Calculated properties

- ordered Si$_{0.25}$Ge$_{0.75}$ in P3m1, -1.5% biaxial strain in the (0001) plane: PBEsol0 calculated minimum direct energy gap 1.913 eV